Simulation summary

[DD-r2SCAN] cubic Y2O3 (space group Ia-3), Hf on Y's site, on the Y site with 6 O neighbours at a mean 2.28 Å, net spin 1 μB at charge 0 and 0 μB at charge -1, in a metastable form at charge 0 (remark: a lower electronic state was found; such barriers missed their lab check, and real ones can be far lower): classical electron-capture energy barrier from the crossing of the configuration-coordinate curves, initial charge 0 = 0.06 eV, Marcus electron-capture barrier, q = 0 = 0.06 eV
[r2SCAN] monoclinic Ga2O3, substitutional Se impurity at the O site, oxygen site having 3 gallium neighbours, mean distance 1.91 Å, excess of spin-up over spin-down worth 1 μB at charge +3 and 0 μB at charge +2 (remark: one charge is never the lowest (negative U); the host also self-traps holes; such barriers missed their lab check, and real ones can be far lower): classical activation energy for hole capture at charge +2, from the CC diagram = 0.22 eV
[DD-r2SCAN] InGaZnO4 (space group P2/m), pair made of a substitutional Hf impurity at the In site and an interstitial F atom, cation-ordered model, 6-fold O-coordinated In site, mean neighbour distance 2.19 Å, spin moment 0 μB at charge +2 and 1 μB at charge +1 (remark: the same atoms are lower as another defect; a lower electronic state was found; such barriers missed their lab check, and real ones can be far lower): classical activation energy for hole capture at charge +1, from the CC diagram = 0.55 eV
[HSE06] theta-Al2O3, substitutional Hf impurity at the Al site, aluminum site having 6 oxygen neighbours, mean distance 1.93 Å, excess of spin-up over spin-down worth 0 μB at charge +1 and 1 μB at charge 0 (remark: such barriers missed their lab check, and real ones can be far lower): classical activation energy for hole capture at charge 0, from the CC diagram = 2.40 eV
[HISS] 3C-SiC, substitutional Mn impurity at the Si site, total magnetization (μB): 3 for q = 0, 4 for q = -1 (remark: the carrier changes its orbital on the way; from an extrapolated curve; such barriers missed their lab check, and real ones can be far lower): classical electron-capture energy barrier from the crossing of the configuration-coordinate curves, initial charge 0 = 0.37 eV, classical activation energy for hole capture at charge -1, from the CC diagram = 1.69 eV
[DD-r2SCAN] cubic In2O3, substitutional As impurity at the O site, total magnetization (μB): 1 for q = +2, 0 for q = +1 (remark: it has rearranged away from the named sites; one charge is never the lowest (negative U); such barriers missed their lab check, and real ones can be far lower): classical electron-capture energy barrier from the crossing of the configuration-coordinate curves, initial charge +2 = 0.13 eV, Marcus electron-capture barrier, q = +2 = 0.14 eV
[HISS] wurtzite GaN (space group P63mc), In on Ga's site next to Zn on Ga's site, net spin 1 μB at charge 0 and 0 μB at charge -1 (remark: the carrier changes its orbital on the way; from an extrapolated curve; such barriers missed their lab check, and real ones can be far lower): classical activation energy for hole capture at charge -1, from the CC diagram = 0.00 eV
[r2SCAN] m-ZrO2, substitutional Mn impurity at the Zr site, total magnetization (μB): 3 for q = 0, 4 for q = -1 (remark: the host also self-traps holes; such barriers missed their lab check, and real ones can be far lower): classical activation energy for hole capture at charge -1, from the CC diagram = 0.12 eV, non-radiative hole-capture barrier by Marcus theory, starting from charge state -1 = 0.08 eV
[DD-r2SCAN] Si2N2O (space group Cmc21), N on O's site, net spin 2 μB at charge +1 and 1 μB at charge 0, in a metastable form at charge 0 (remark: the carrier changes its orbital on the way; from an extrapolated curve; such barriers missed their lab check, and real ones can be far lower): classical activation energy for hole capture at charge 0, from the CC diagram = 0.00 eV
[DD-r2SCAN] diamond cubic Si (space group Fd-3m), pair made of a substitutional Al atom and a substitutional Zn atom, total magnetization (μB): 1 for q = 0, 0 for q = -1 (remark: depends on the cell's size; from an extrapolated curve; such barriers missed their lab check, and real ones can be far lower): classical electron-capture energy barrier from the crossing of the configuration-coordinate curves, initial charge 0 = 1.82 eV, classical activation energy for hole capture at charge -1, from the CC diagram = 0.52 eV
[HSE06] sphalerite-type CdTe, substitutional Ru impurity at the Cd site, net magnetization 3 μB (q = +1), 4 μB (q = 0), metastable geometry for q = +1 (remark: a lower electronic state was found; such barriers missed their lab check, and real ones can be far lower): classical electron-capture energy barrier from the crossing of the configuration-coordinate curves, initial charge +1 = 0.83 eV
[HISS] rutile (TiO2), substitutional Tc impurity at the Ti site, total magnetization (μB): 1 for q = +2, 2 for q = +1 (remark: depends on the cell's size; the host also self-traps holes; such barriers missed their lab check, and real ones can be far lower): classical activation energy for hole capture at charge +1, from the CC diagram = 0.07 eV, non-radiative hole-capture barrier by Marcus theory, starting from charge state +1 = 0.05 eV
[DD-r2SCAN] beta-Si3N4, pair made of a substitutional B impurity at the Si site and a substitutional O impurity at the N site, N site with Si coordination number 3 and average bond distance 1.74 Å, supercell moment 1 μB for charge -1, 0 μB for charge -2, metastable atomic arrangement for charge -2 (remark: one charge is never the lowest (negative U); the pair isn't bound at some charges; such barriers missed their lab check, and real ones can be far lower): classical electron-capture energy barrier from the crossing of the configuration-coordinate curves, initial charge -1 = 0.05 eV, Marcus electron-capture barrier, q = -1 = 0.07 eV
[r2SCAN] ordered Hf0.5Zr0.5O2 (space group Pc), pair made of a vacant O site and an interstitial H atom, at an O site coordinated by 2 Hf and 2 Zr (mean distance 2.19 Å), magnetic moment 0 μB in charge state -1 and 1 μB in charge state -2, metastable configuration in charge state -2 (remark: one charge would lose its carrier to a band; from an extrapolated curve; such barriers missed their lab check, and real ones can be far lower): classical electron-capture energy barrier from the crossing of the configuration-coordinate curves, initial charge -1 = 0.15 eV, Marcus electron-capture barrier, q = -1 = 0.17 eV
[HISS] monoclinic HfO2, pair made of a substitutional S impurity at the O site and a vacant O site, on O bonded to 3 Hf at 2.08 Å on average and O bonded to 3 Hf at 2.08 Å on average, magnetization 1 μB per cell at charge -1 and 0 μB per cell at charge -2 (remark: it has rearranged away from the named sites; one charge is never the lowest (negative U); such barriers missed their lab check, and real ones can be far lower): classical electron-capture energy barrier from the crossing of the configuration-coordinate curves, initial charge -1 = 0.03 eV, Marcus electron-capture barrier, q = -1 = 0.04 eV
[r2SCAN] zinc blende GaAs (space group F-43m), pair made of a substitutional N impurity at the As site and an interstitial H atom, net magnetization 1 μB (q = 0), 0 μB (q = -1), metastable geometry for q = -1 (remark: one charge would lose its carrier to a band; from an extrapolated curve; such barriers missed their lab check, and real ones can be far lower): classical activation energy for hole capture at charge -1, from the CC diagram = 0.58 eV
[HSE06] rutile GeO2 (space group P42/mnm), Ga on Ge's site, net spin 1 μB at charge 0 and 0 μB at charge -1 (remark: such barriers missed their lab check, and real ones can be far lower): classical electron-capture energy barrier from the crossing of the configuration-coordinate curves, initial charge 0 = 0.87 eV
[HSE06] alpha-quartz SiO2 (space group P3221), C on O's site next to F on O's site, net spin 0 μB at charge +3 and 1 μB at charge +2 (remark: one charge is never the lowest (negative U); the pair isn't bound at some charges; an unsure charge correction; such barriers missed their lab check, and real ones can be far lower): classical activation energy for hole capture at charge +2, from the CC diagram = 0.02 eV, non-radiative hole-capture barrier by Marcus theory, starting from charge state +2 = 0.02 eV
[DD-r2SCAN] wurtzite AlN (space group P63mc), substitutional Sb impurity at the N site, net magnetization 0 μB (q = +4), 1 μB (q = +3), metastable geometry for q = +3 (remark: one charge is never the lowest (negative U); the spin is unsure; a lower electronic state was found; an unsure charge correction; such barriers missed their lab check, and real ones can be far lower): classical activation energy for hole capture at charge +3, from the CC diagram = 0.00 eV, non-radiative hole-capture barrier by Marcus theory, starting from charge state +3 = 0.04 eV
[DD-r2SCAN] A-type La2O3, substitutional Cu impurity at the La site, total magnetization (μB): 2 for q = +2, 1 for q = +1 (remark: it has rearranged away from the named sites; the same atoms are lower as another defect; the host also self-traps holes; from an extrapolated curve; such barriers missed their lab check, and real ones can be far lower): classical activation energy for hole capture at charge +1, from the CC diagram = 0.00 eV, non-radiative hole-capture barrier by Marcus theory, starting from charge state +1 = 0.00 eV
[HSE06] tetragonal SrTiO3, substitutional Ru impurity at the Ti site, total magnetization (μB): 2 for q = +2, 3 for q = +1 (remark: the carrier changes its orbital on the way; depends on the cell's size; may include a distortion of the host itself; such barriers missed their lab check, and real ones can be far lower): classical electron-capture energy barrier from the crossing of the configuration-coordinate curves, initial charge +2 = 1.26 eV, Marcus electron-capture barrier, q = +2 = 1.41 eV, non-radiative hole-capture barrier by Marcus theory, starting from charge state +1 = 0.05 eV
[HISS] BN (space group F-43m), vacant N site, total magnetization (μB): 1 for q = 0, 0 for q = -1 (remark: a lower electronic state was found; from an extrapolated curve; such barriers missed their lab check, and real ones can be far lower): classical activation energy for hole capture at charge -1, from the CC diagram = 2.37 eV
[DD-r2SCAN] rutile SnO2, substitutional Ni impurity at the Sn site, net magnetization 0 μB (q = 0), 1 μB (q = -1), metastable geometry for q = -1 (remark: a lower electronic state was found; from an extrapolated curve; such barriers missed their lab check, and real ones can be far lower): classical electron-capture energy barrier from the crossing of the configuration-coordinate curves, initial charge 0 = 0.56 eV
[r2SCAN] CaF2 (space group Fm-3m), F interstitial, total magnetization (μB): 1 for q = 0, 0 for q = -1 (remark: from an extrapolated curve; such barriers missed their lab check, and real ones can be far lower): classical activation energy for hole capture at charge -1, from the CC diagram = 0.06 eV, non-radiative hole-capture barrier by Marcus theory, starting from charge state -1 = 0.11 eV